Compound; System; Method; Remark; Result
reaction of MoO₂F₂ with SiH₄ to form MoO₂(SiH₃)F and HF in the gas phase; -; ωB97X-D3(BJ); -; "r(H–F) for the bond formed in the second product 0.93 Å; Mayer bond order of the second product's new hydrogen–fluorine bond 0.97"
gas-phase protonolysis TS for NbF₅ + CH₃CH(CH₃)OH → Nb(CH₃CH(CH₃)O)F₄ + HF; via the spin-singlet route; ωB97X-D3(BJ); -; "H-F distance (forming bond) 1.08 Å; Mayer bond order (MBO) of the H–F bond being formed 0.59"
pre-reactive complex in the gas-phase reaction of TaF₅ with HN(CH₃)₂ forming Ta(N(CH₃)₂)F₄ and HF; spin multiplicity 1; ωB97X-D3(BJ); -; "H-F internuclear distance for the bond formed in going from reactants to products 2.52 Å; Mayer bond order (MBO) of the H–F bond created during the reaction 0.00"
reactant-side complex (gas-phase protolysis, MoO₂F₂ + HCOOH → MoO₂(HCOO)F + HF); spin multiplicity 1; ωB97X-D3(BJ); -; "H-F internuclear distance for the bond formed in going from reactants to products 4.01 Å; Mayer bond order (MBO) of the H–F bond created during the reaction 0.00"
pre-reactive complex in the gas-phase reaction of MoF₆ with (CH₃)₂NNH₂ forming Mo(CH₃N(CH₃)NH)F₅ and HF; spin multiplicity 1; ωB97X-D3(BJ); -; "H-F internuclear distance for the bond formed in going from reactants to products 2.12 Å; Mayer bond order (MBO) of the H–F bond created during the reaction 0.00"
pre-reaction complex of the gas-phase silylation AlF₃ + SiH₂Cl₂ → Al(SiHCl₂)F₂ + HF; spin multiplicity 1; ωB97X-D3(BJ); -; "H-F internuclear distance for the bond formed in going from reactants to products 2.61 Å; Mayer bond order (MBO) of the H–F bond created during the reaction 0.00"
gas-phase protonolysis TS for TiF₄ + (CH₃)₂NNH₂ → Ti(CH₃N(CH₃)NH)F₃ + HF; via the spin-singlet route; ωB97X-D3(BJ); -; "H-F distance (forming bond) 1.06 Å; Mayer bond order (MBO) of the H–F bond being formed 0.64"
transition state for conversion of TiF₄ and HCl into TiClF₃ and HF by homogeneous vapor-phase protonolysis; via the spin-singlet route; ωB97X-D3(BJ); -; "H-F distance (forming bond) 1.17 Å; Mayer bond order (MBO) of the H–F bond being formed 0.42"
the gas-phase reaction HF + cyclo[OSiH2OSiH2OSiH2OSiH2] → HOSiH2OSiH2OSiH2OSiH2F; "second reactant: a molecular model of a siloxane ring of four Si; surface modeled: silica"; ωB97X-D3(BJ); -; "H–F bond distance (reacting bond, first reactant) 0.93 Å; Mayer's bond order for the reacting hydrogen-fluorine bond in the first-listed reactant 0.97; r(Si-O) for the reacting bond of reactant 2 1.63 Å; second-reactant Mayer bond order for the Si–O bond that undergoes reaction 1.12; Hirshfeld charge q(Si) at the reaction centre of the second reactant 0.5 e"
product-complex minimum on the gas-phase potential energy surface for the protolysis GaF₃ + HI → GaF₂I + HF; spin multiplicity 1; ωB97X-D3(BJ); -; "H-F internuclear distance for the bond formed in going from reactants to products 0.95 Å; Mayer bond order (MBO) of the H–F bond created during the reaction 0.87"
the reactant complex of the gas-phase protolysis NbF5 + (CH3)3CNH2 → Nb((CH3)3CNH)F4 + HF; singlet; ωB97X-D3(BJ); -; "H-F internuclear distance for the bond formed in going from reactants to products 2.54 Å; Mayer bond order (MBO) of the H–F bond created during the reaction 0.00"
the transition state of the gas-phase protolysis MoO2F2 + N2H4 → MoO2(NH2NH)F + HF; singlet path; ωB97X-D3(BJ); -; "H-F distance (forming bond) 1.13 Å; Mayer bond order (MBO) of the H–F bond being formed 0.53"
reactant-side complex (gas-phase protolysis, MoOF₄ + CH₃OH → MoO(CH₃O)F₃ + HF); spin multiplicity 1; ωB97X-D3(BJ); -; "H-F internuclear distance for the bond formed in going from reactants to products 2.43 Å; Mayer bond order (MBO) of the H–F bond created during the reaction 0.00"
gas-phase TS for MoF₆ + SiH₃NHSiH₃ → Mo(N(SiH₃)₂)F₅ + HF; "singlet path; second reactant: a molecular model of an imide bridge; surface modeled: silicon nitride"; ωB97X-D3(BJ); -; "H-F distance (forming bond) 1.06 Å; Mayer bond order (MBO) of the H–F bond being formed 0.65"
gas-phase reaction HF + SiCl(OSiH3)3 → HCl + SiF(OSiH3)3; "second reactant: a molecular model of a chloride; surface modeled: silica"; ωB97X-D3(BJ); -; "H–F bond distance (reacting bond, first reactant) 0.93 Å; Mayer's bond order for the reacting hydrogen-fluorine bond in the first-listed reactant 0.97; r(Si-Cl) for the reacting bond of reactant 2 2.06 Å; second-reactant Mayer bond order for the Si–Cl bond that undergoes reaction 1.12; Hirshfeld charge q(Si) at the reaction centre of the second reactant 0.57 e"
transition state of the gas-phase reaction HF + SiH3OSiOSiH3 → SiHF(OSiH3)2; "singlet path; second reactant: a molecular model of a twofold Si, which is a silylene; surface modeled: silica"; ωB97X-D3(BJ); -; "d(H–F) of the breaking bond 1.18 Å; Mayer bond order (MBO) of the H–F bond being broken 0.43; H-Si distance (forming bond) 1.65 Å; Mayer bond order (MBO) of the H–Si bond being formed 0.56; Si-F distance (forming bond) 2.00 Å; Mayer bond order (MBO) of the Si–F bond being formed 0.44"
transition state for conversion of TaF₅ and CH₃OH into Ta(CH₃O)F₄ and HF by homogeneous vapor-phase protonolysis; via the spin-singlet route; ωB97X-D3(BJ); -; "H-F distance (forming bond) 1.05 Å; Mayer bond order (MBO) of the H–F bond being formed 0.65"
gas-phase silylation TS for MoOF₄ + SiH₄ → MoO(SiH₃)F₃ + HF; via the spin-singlet route; ωB97X-V; -; "H-F distance (forming bond) 1.26 Å; Mayer bond order (MBO) of the H–F bond being formed 0.34"
entrance-channel complex of the gas-phase HF + Si(OCH₃)(OSiH₃)₃ → CH₃OH + SiF(OSiH₃)₃ reaction; "singlet; second reactant: a molecular model of a methoxy group; surface modeled: silica"; ωB97X-D3(BJ); -; "H-F bond length (bond that breaks during the reaction) 0.95 Å; Mayer bond order of the H–F bond broken in the reaction 0.91; Si-O bond length (bond that breaks during the reaction) 1.64 Å; Mayer bond order of the Si–O bond broken in the reaction 1.12; H-O internuclear distance for the bond formed in going from reactants to products 1.63 Å; Mayer bond order (MBO) of the H–O bond created during the reaction 0.09"
reactant-side complex (gas-phase protolysis, TiF₄ + H₂O₂ → Ti(OOH)F₃ + HF); spin multiplicity 1; ωB97X-D3(BJ); -; "H-F internuclear distance for the bond formed in going from reactants to products 1.94 Å; Mayer bond order (MBO) of the H–F bond created during the reaction 0.04"
product-complex minimum on the gas-phase potential energy surface for the protolysis RuOF₄ + N₂H₄ → RuO(NH₂NH)F₃ + HF; spin multiplicity 1; ωB97X-D3(BJ); spin-contaminated; "H-F internuclear distance for the bond formed in going from reactants to products 0.99 Å; Mayer bond order (MBO) of the H–F bond created during the reaction 0.81"
reaction of MoO₂F₂ with SiHCl₃ to form MoO₂(SiCl₃)F and HF in the gas phase; -; ωB97X-D3(BJ); -; "r(H–F) for the bond formed in the second product 0.93 Å; Mayer bond order of the second product's new hydrogen–fluorine bond 0.97"
transition state for conversion of MoOF₄ and CH₃OH into MoO(CH₃O)F₃ and HF by homogeneous vapor-phase protonolysis; via the spin-singlet route; ωB97X-D3(BJ); -; "H-F distance (forming bond) 1.18 Å; Mayer bond order (MBO) of the H–F bond being formed 0.45"
entrance-channel complex of the gas-phase HF + Si(NH₂)(OSiH₃)₃ → NH₃ + SiF(OSiH₃)₃ reaction; "singlet; second reactant: a molecular model of an amino group on oxide; surface modeled: silicon oxynitride"; ωB97X-D3(BJ); -; "H-F bond length (bond that breaks during the reaction) 0.97 Å; Mayer bond order of the H–F bond broken in the reaction 0.83; Si-N bond length (bond that breaks during the reaction) 1.74 Å; Mayer bond order of the Si–N bond broken in the reaction 1.14; H-N internuclear distance for the bond formed in going from reactants to products 1.65 Å; Mayer bond order (MBO) of the H–N bond created during the reaction 0.15"